Computed values

| Formula | Case | Method | Remark | Result |
|---|---|---|---|---|
| β-Si3N4(0001) with 6.0 OH and 6.0 NH per nm², carrying the product of Ru(chd)(CO)3 → Ru(chd)(CO)2* + CO | reaction Ru(chd)(CO)2* + H2 → Ru(chd)(CO)2(H2) (which leaves the surface), at a gas pressure of 10 Pa, in a 1.50 nm² simulation cell | transition-state theory on HSE06-D3(BJ)//r²SCAN+rVV10 | not checked against measurements; the reference surface relaxed to a lower form; the slab has a lower form | log10 of the net turnover frequency in s⁻¹ at 150 °C, neglecting competing reactions -0.4; log10 of the net turnover frequency in s⁻¹ at 250 °C, neglecting competing reactions 0.5; log10 of the net turnover frequency in s⁻¹ at 350 °C, neglecting competing reactions 1.2; log10 of the net turnover frequency in s⁻¹ at 450 °C, neglecting competing reactions 1.6 |
| bare (0001) face of ruthenium | bis(ethylcyclopentadienyl)ruthenium adsorbed on a full inhibitor layer of 1-octanethiol (bound by OctSH → C8H17S* + ½ H2; 5.7 per nm²), 1.57 nm² supercell | rev-vdW-DF2//r²SCAN+rVV10 | not checked against measurements | energy of molecular adsorption, with negative values meaning bound -0.38 eV |
| amorphous HfO2 with 6.7 OH per nm² | reaction O-H* + Hf(NO3)4 → O-Hf(NO3)3* + HNO3 at a full inhibitor layer of aniline (bound by aniline + OH* → C6H6N* + H2O; 4.2 per nm²), less one molecule per cell,, 1.19 nm² cell | rev-vdW-DF2//r²SCAN+rVV10 | not checked against measurements; from a constrained structure, not a true saddle; one patch of a glass that a learned potential made | transition-state energy referenced to the reactants at infinite separation -0.06 eV; Ea from the adsorbed state 0.56 eV; shift of the transition-state energy by the inhibitor, inhibited less uninhibited surface, each at its best site 1.08 eV |
| bare (100) face of copper | inhibitor layer of butanethiol (bound by BuSH → C4H9S* + ½ H2), lateral cell area 1.01 nm², 1.0 molecules per square nanometre | r²SCAN+rVV10 | - | average S-Cu bond length to the surface 2.29 Å; average Bader partial charge of the largest surface-bound fragment of a molecule -0.42 e; μ_cell(inhibited) − μ_cell(uninhibited), positive for the positive end outward 0.47 e Å |
| amorphous SiO2 with 4.1 OH/nm² | reaction Mo(MeCp)(CO)2(NO) → Mo(MeCp)(CO)(NO)* + CO (Mo(MeCp)(CO)2(NO) = dicarbonyl(methylcyclopentadienyl)(nitrosyl)molybdenum) at a full inhibitor layer of acetic acid (bound by AcOH + OH* → C2H3O2* + H2O; 3.4 per nm²), at a gas pressure of 10 Pa, in a 1.45 nm² simulation cell | transition-state theory on r²SCAN+rVV10 | not checked against measurements; an unconfirmed saddle; one patch of a glass that a learned potential made; the separated products may be too high; the slab has a lower form; with estimated vibrations | log10 of the net turnover frequency in s⁻¹ at 150 °C, neglecting competing reactions -17.9; log10 of the net turnover frequency in s⁻¹ at 250 °C, neglecting competing reactions -14.9; log10 of the net turnover frequency in s⁻¹ at 350 °C, neglecting competing reactions -12.8 |
| clean TiN(100) | MoCl5 adsorbed on a full inhibitor layer of CF3C2H4SH (bound by CF3C2H4SH → C3H4SF3* + ½ H2; 5.6 per nm²), 1.78 nm² supercell | r²SCAN+rVV10 | not checked against measurements | energy of molecular adsorption, with negative values meaning bound -0.35 eV |
| amorphous WO3 slab with a surface OH density of 4.1 per nm², modeling the native oxide on tungsten | reaction O-[C5H13O2Si]* + MoO2Cl2 → O-MoO2Cl* + [C5H13O2Si]Cl at a full inhibitor layer of trimethoxy(propyl)silane (bound by Si(nPr)(OMe)3 + H* → SiC5H13O2* + CH4O; 2.0 per nm²), at a gas pressure of 10 Pa, in a 1.46 nm² simulation cell | transition-state theory on optB88-vdW//r²SCAN+rVV10 | not checked against measurements; an unconfirmed saddle; one patch of a glass that a learned potential made; the separated products may be too high; with estimated vibrations | log10 of the net turnover frequency in s⁻¹ at 250 °C, neglecting competing reactions -10.6; log10 of the net turnover frequency in s⁻¹ at 400 °C, neglecting competing reactions -8.4; log10 of the net turnover frequency in s⁻¹ at 550 °C, neglecting competing reactions -7.0 |
| W(110)-(2×1)-O (0.5 ML, threefold hollow sites) | bis(ethylcyclopentadienyl)ruthenium adsorbed on a full inhibitor layer of aniline (bound by aniline → C6H6N* + ½ H2; 3.5 per nm²), less one molecule per cell,, 1.70 nm² supercell | transition-state theory on r²SCAN+rVV10 | not checked against measurements; with estimated vibrations | Arrhenius parameter Ea of molecular desorption at 250 °C 1.08 eV; log10 of the pre-exponential for desorption of the adsorbed molecule without reaction, in s⁻¹, at 250 °C 18.2; common logarithm of k_des in s⁻¹ for the molecularly adsorbed species leaving intact at 150 °C 5.3; common logarithm of k_des in s⁻¹ for the molecularly adsorbed species leaving intact at 250 °C 7.8; common logarithm of k_des in s⁻¹ for the molecularly adsorbed species leaving intact at 350 °C 9.5 |
| amorphous MoO3 with 4.1 OH per nm² (a model of molybdenum's native oxide) | reaction Ru(EtCp)(dmpd) → RuC14H20* (in which its Ru-C bond parts; Ru(EtCp)(dmpd) = (2,4-dimethylpentadienyl)(ethylcyclopentadienyl)ruthenium), 1.46 nm² cell, gas at 10 Pa | transition-state theory on optB88-vdW//r²SCAN+rVV10 | r2SCAN+rVV10 missed its lab check on sticking probabilities; a spin crossing wasn't calculated; an approximate top, which may be no true saddle; an electron probably moves on adsorption; its electronic state is in doubt; one patch of a glass that a learned potential made; the adsorbed molecule is an ion; the path was followed in a higher electronic state; with estimated vibrations | Arrhenius parameter Ea for the rate constant from the adsorbed state at 250 °C 0.72 eV; log10 k_fwd (k_fwd in s⁻¹, adsorbed reactant) at 250 °C 5.3; log10 of the forward rate per site in s⁻¹ at 250 °C, ignoring the reverse reaction 4.1 |
| bare (110) face of molybdenum | reaction HfCp2Me2 → Hf(C5H5)2Me* + Me* (HfCp2Me2 = bis(cyclopentadienyl)dimethylhafnium), 1.12 nm² supercell | RPBE//r²SCAN+rVV10 | r2SCAN+rVV10 missed its lab check on barriers; a higher saddle may lie on the way; a lower path may exist; other bonds change too; the adsorbed molecule has a nearly broken bond | Ea from the adsorbed state 0.00 eV |
| Si(100)-(2×1), with one NH2 and one H on each dimer, and every NH2 on the same side of the row | reaction N-H* + MoCl5 → N-MoCl4* + HCl, 1.18 nm² cell, gas at 10 Pa | transition-state theory on rev-vdW-DF2//r²SCAN+rVV10 | this method missed its lab check on sticking probabilities; a higher saddle may lie on the way; includes a rearrangement of the surface; other bonds change too; the adsorbed by-product has given its proton to another atom; the adsorbed molecule has a nearly broken bond; the saddle covers only part of the step; the saddle may be that of another motion | log10 of the net turnover frequency in s⁻¹ at 150 °C, neglecting competing reactions 4.1; log10 of the net turnover frequency in s⁻¹ at 250 °C, neglecting competing reactions 4.1; log10 of the net turnover frequency in s⁻¹ at 350 °C, neglecting competing reactions 4.1; log10 of the net turnover frequency in s⁻¹ at 450 °C, neglecting competing reactions 4.1 |
| wurtzite CoO(0001) with 5.7 bridging OH per nm² (a model of native cobalt oxide) | reaction O-H* + Ru(tmm)(CO)3 → O-Ru(CO)3(tmm·H)* (Ru(tmm)(CO)3 = tricarbonyl(trimethylenemethane)ruthenium) at a full inhibitor layer of aniline (bound by aniline + OH* → C6H6N* + H2O; 3.6 per nm²), at a gas pressure of 10 Pa, in a 1.40 nm² simulation cell | transition-state theory on rev-vdW-DF2//r²SCAN+rVV10 | not checked against measurements; an upper limit; from a constrained structure, not a true saddle; the final products' energy is unknown; the true top may be higher; this method nearly closes the oxide's gap; with estimated vibrations | log10 of the net turnover frequency in s⁻¹ at 150 °C, neglecting competing reactions -28.0; log10 of the net turnover frequency in s⁻¹ at 250 °C, neglecting competing reactions -22.8; log10 of the net turnover frequency in s⁻¹ at 350 °C, neglecting competing reactions -19.2 |